Simulation summary

compound; space group; system; theory; remark; result; expt.
Mo-site Co paired with a neighbouring Se vacancy in free-standing ML 2H-MoSe₂; -; -; r²SCAN+rVV10; such values missed their lab check; "(1-/2-) level relative to the valence band maximum 1.80 eV; (1-/2-) level's depth below the conduction band minimum -0.23 eV; vacuum-aligned ε(-1/-2) -3.78 eV"; -
hafnon (HfSiO₄); -; Er-on-Hf substitution; DD-RSH-CAM; "a lower state may be missing; a charge may not be stable; the carriers may be the host's own; this method missed its lab check; 4f levels left out"; "(1+/0) level relative to the valence band maximum 1.36 eV; donor ionization energy (1+/0) 7.53 eV"; -
interstitial Sr in phosphosilicate glass, one P to every eight Si; -; mean over cells' lowest sites; r²SCAN+rVV10 on r²SCAN geometries; "not checked against measurements; the glass is a bond-switching model; a charge between them is left out, as it didn't stay on the guest"; (2+/0) level relative to the valence band maximum 3.30 eV; -
cubic ordered Mg₀.₁₂₅Zn₀.₈₇₅Se; #216; Au-on-Mg substitution, an ordered alloy; DD-RSH-CAM; "spin-orbit coupling matters here, and is left out; less sure for a partly filled d or f shell; this method missed its lab check"; "(1+/0) level relative to the valence band maximum 0.41 eV; donor ionization energy (1+/0) 2.79 eV; acceptor ionization energy (0/1-) 1.18 eV; (0/1-) level's depth below the conduction band minimum 2.02 eV"; -
InAlP2; P-4m2; Ta on In's site; DFT-HSE06; "spin-orbit coupling matters here, and is left out; less sure for a partly filled d or f shell"; "(2+/1+) level relative to the valence band maximum 0.43 eV; (2+/1+) level's depth below the conduction band minimum 1.84 eV; (1+/0) level relative to the valence band maximum 1.17 eV; donor ionization energy (1+/0) 1.09 eV"; -
rhombohedral TiZrPb₂O₆; #160; Nb-on-Pb substitution, on the 3a site with 9 O neighbours at a mean 2.77 Å; DD-RSH-CAM; "a lower state may be missing; less sure for a partly filled d or f shell; a charge may not be stable"; "(2+/1+) level relative to the valence band maximum 3.26 eV; (2+/1+) level's depth below the conduction band minimum 1.16 eV; (1+/0) level relative to the valence band maximum 3.29 eV; donor ionization energy (1+/0) 1.12 eV"; -
ferroelectric LiTaO3; R3c; interstitial Pt; r²SCAN with HSE06 band edges; "a lower state may be missing; spin-orbit coupling matters here, and is left out; less sure for a partly filled d or f shell; an unsure finite-size correction; the host's gap is unsure; the guest may have taken a host atom's site"; "(4+/2+) level relative to the valence band maximum 3.17 eV; (4+/2+) level's depth below the conduction band minimum 2.27 eV"; -
ZnO; -; H–Ag defect pair (Hᵢ–Ag_Zn), in its lowest form at each charge; DD-r²SCAN; not checked against measurements; "(1+/0) level relative to the valence band maximum 0.96 eV; pressure coefficient of the (+1/0) transition level relative to the valence band maximum 0 meV/GPa; d(EC − ET)/dp, +1/0 level 16 meV/GPa"; -
stibnite Sb2S3; Pnma; Ta on Sb's site, on the 4c site with 5 S neighbours at a mean 2.70 Å; DFT-HSE06; "a lower state may be missing; spin-orbit coupling matters here, and is left out; less sure for a partly filled d or f shell; a charge may not be stable"; "(1-/2-) level relative to the valence band maximum 1.65 eV; (1-/2-) level's depth below the conduction band minimum 0.19 eV"; -
ordered Hf₀.₅Zr₀.₅O₂; #7; H–vacancy defect pair (Hᵢ–V_O), on the O site with 1 Hf + 2 Zr neighbours at a mean 2.11 Å, net spin 0 μB at charge +1 and 1 μB at charge 0; DFT-r2SCAN; "one charge is never the lowest (negative U); this method missed its lab check"; "(1+/0) level relative to the valence band maximum 4.15 eV; donor ionization energy (1+/0) 0.32 eV"; -
hexagonal La2O3; P-3m1; B on La's site; DD-RSH-CAM; "r2SCAN misplaces the host's 4f levels; the carriers may be the host's own; a charge may not be stable; the host's gap may be too wide"; "(3+/2+) level relative to the valence band maximum 1.66 eV; (3+/2+) level's depth below the conduction band minimum 4.57 eV; (2+/0) level relative to the valence band maximum 2.01 eV; (2+/0) level's depth below the conduction band minimum 4.22 eV"; -
θ-Al₂O₃; -; N–Ga defect pair (N_O–Ga_Al), in its lowest form at each charge; DFT-HSE06; not checked against measurements; "(1+/0) level relative to the valence band maximum 1.34 eV; pressure coefficient of the (+1/0) transition level relative to the valence band maximum -8 meV/GPa; d(EC − ET)/dp, +1/0 level 54 meV/GPa"; -
4H-SiC; #186; Cl–B defect pair (Cl_C–B_C), in its lowest form at each charge; DFT-r2SCAN; "its two charges lie on unlike sites or axes; not checked against measurements"; "(1+/0) level relative to the valence band maximum 1.95 eV; pressure coefficient of the (+1/0) transition level relative to the valence band maximum 4 meV/GPa; d(EC − ET)/dp, +1/0 level -1 meV/GPa"; -
C-type Y₂O₃; -; Bi-on-Y substitution, on the Y site with 6 O neighbours at a mean 2.28 Å, net spin 1 μB at charge +1 and 0 μB at charge 0; HISS; "one charge is never the lowest (negative U); this method missed its lab check"; "(1+/0) level relative to the valence band maximum 2.15 eV; donor ionization energy (1+/0) 4.27 eV"; -
diamond cubic Si; Fd-3m; S on Si's site next to interstitial O, net spin 0 μB at charge +2 and 1 μB at charge +1; HISS; this method missed its lab check; "(2+/1+) level relative to the valence band maximum 0.62 eV; (2+/1+) level's depth below the conduction band minimum 0.80 eV"; -
c-BN; -; Si–Si defect pair (Si_B–Si_B), in its lowest form at each charge; DFT-r2SCAN; not checked against measurements; "(1+/0) level relative to the valence band maximum 3.82 eV; pressure coefficient of the (+1/0) transition level relative to the valence band maximum 4 meV/GPa; d(EC − ET)/dp, +1/0 level 0 meV/GPa"; -
α-quartz SiO₂; #154; As–Al defect pair (As_Si–Al_Si), in its lowest form at each charge; HSEsol; "its two charges lie on unlike sites or axes; not checked against measurements"; "(1+/0) level relative to the valence band maximum 0.40 eV; pressure coefficient of the (+1/0) transition level relative to the valence band maximum 18 meV/GPa; d(EC − ET)/dp, +1/0 level 86 meV/GPa"; -
GaN; -; vacancy–Ca defect pair (V_N–Ca_Ga), in its lowest form at each charge; DFT-HSE06; not checked against measurements; "(2+/1+) level relative to the valence band maximum 0.83 eV; pressure coefficient of the (+2/+1) transition level relative to the valence band maximum -23 meV/GPa; d(EC − ET)/dp, +2/+1 level 61 meV/GPa"; -
zinc blende ZnS; #216; Mo in an interstitial position; r²SCAN with HSE06 band edges; "a lower state may be missing; less sure for a partly filled d or f shell; the host's gap may be too narrow"; "(2+/1+) level relative to the valence band maximum 1.64 eV; (2+/1+) level's depth below the conduction band minimum 1.74 eV; (1+/0) level relative to the valence band maximum 2.49 eV; donor ionization energy (1+/0) 0.88 eV"; -
monoclinic ZnGaInO₄; #10; O–Al defect pair (Oᵢ–Al_Ga), with its cations ordered, net spin 1 μB at charge +1 and 0 μB at charge 0; DD-r²SCAN; -; "(1+/0) level relative to the valence band maximum 1.27 eV; donor ionization energy (1+/0) 2.82 eV"; -
neighbouring pair of N_Te substitutions in the same Te sublayer of a free-standing 2H-MoTe₂ monolayer; -; -; dielectric-dependent range-separated hybrid r²SCAN; such values missed their lab check; "(1+/0) level relative to the valence band maximum 0.18 eV; donor ionization energy (1+/0) 1.72 eV; vacuum-aligned ε(+1/0) -5.22 eV; acceptor ionization energy (0/1-) 1.11 eV; (0/1-) level's depth below the conduction band minimum 0.79 eV; vacuum-aligned ε(0/-1) -4.29 eV"; -
zinc-blende GaAs; F-43m; Sn on Ga's site next to a vacancy of Ga, net spin 2 μB at charge 0 and 1 μB at charge -1; HISS; this method missed its lab check; "acceptor ionization energy (0/1-) 0.47 eV; (0/1-) level's depth below the conduction band minimum 1.25 eV"; -
CdTe; -; As-on-Cd substitution; DFT-HSE06; "spin-orbit coupling matters here, and is left out; a lower state may be missing"; "(1+/0) level relative to the valence band maximum 1.25 eV; donor ionization energy (1+/0) 0.32 eV"; -
InAl3As4; P-43m; interstitial Pt, an ordered alloy; G0W0@r²SCAN + r²SCAN relaxation energies; "a lower state may be missing; spin-orbit coupling matters here, and is left out; less sure for a partly filled d or f shell; a charge may not be stable; not converged with the cell's size; not checked against measurements"; "(2+/1+) level relative to the valence band maximum 0.09 eV; acceptor ionization energy (0/1-) 2.21 eV"; -
an extra Ag atom in hydrogenated amorphous silicon carbide (SiC:H) with 42% H; -; mean over cells' lowest sites; HSE06 on r²SCAN geometries; "not checked against measurements; the glass is a bond-switching model"; "(1+/0) level relative to the valence band maximum 1.68 eV; acceptor ionization energy (0/1-) 1.86 eV"; -
monoclinic ordered Sc₀.₁₂₅Al₀.₈₇₅N; #8; Na-on-Al substitution, an ordered alloy, on the 2a site with 4 N neighbours at a mean 1.91 Å; DFT-HSE06; the host's gap may be too narrow; "acceptor ionization energy (0/1-) 1.27 eV; (0/1-) level's depth below the conduction band minimum 4.08 eV"; -
AlN; -; Li–Hf defect pair (Li_Al–Hf_Al), in its lowest form at each charge; DFT-HSE06; not checked against measurements; "acceptor ionization energy (0/1-) 1.27 eV; pressure coefficient of the (0/-1) transition level relative to the valence band maximum -5 meV/GPa; d(EC − ET)/dp, 0/-1 level 48 meV/GPa"; -
interstitial atom of W sitting inside the free-standing WSi₂N₄ monolayer; -; -; dielectric-dependent range-separated hybrid r²SCAN; such values missed their lab check; "(2+/1+) level relative to the valence band maximum -0.04 eV; (2+/1+) level's depth below the conduction band minimum 3.30 eV; vacuum-aligned ε(+2/+1) -5.83 eV; (1-/2-) level relative to the valence band maximum 3.34 eV; (1-/2-) level's depth below the conduction band minimum -0.08 eV; vacuum-aligned ε(-1/-2) -2.45 eV"; -
rutile GeO2; P42/mnm; Ir on Ge's site, net spin 1 μB at charge 0 and 0 μB at charge -1; DFT-r2SCAN; this method missed its lab check; "acceptor ionization energy (0/1-) 2.12 eV; (0/1-) level's depth below the conduction band minimum 0.39 eV"; -
an extra La atom in hydrogenated amorphous silicon carbonitride (SiCN:H) with 21% H; -; mean over cells' lowest sites; PBEsol on r²SCAN geometries; "not checked against measurements; the glass is a bond-switching model; the guest binds to a flaw of the glass in some cells"; (1+/0) level relative to the valence band maximum 1.91 eV; -
ZnSe; -; Fe-on-Zn substitution, net spin 5 μB at charge +1 and 4 μB at charge 0; HISS; this method missed its lab check; "(1+/0) level relative to the valence band maximum 0.09 eV; donor ionization energy (1+/0) 2.77 eV"; ZnSe (F-43m): defect level above the valence band = 1.25 eV (for Fe, single donor (0/+)), defect level above the valence band = 1.25 eV (for Fe, donor (0/+), substitutional on cation site)
β-Ga₂O₃; -; Zn–Ca defect pair (Zn_Ga–Ca_Ga), in its lowest form at each charge; DD-r²SCAN; "the pair may not be bound; its two charges lie on unlike sites or axes; not checked against measurements"; "(1-/2-) level relative to the valence band maximum 2.34 eV; pressure coefficient of the (-1/-2) transition level relative to the valence band maximum 3 meV/GPa; d(EC − ET)/dp, -1/-2 level 42 meV/GPa"; -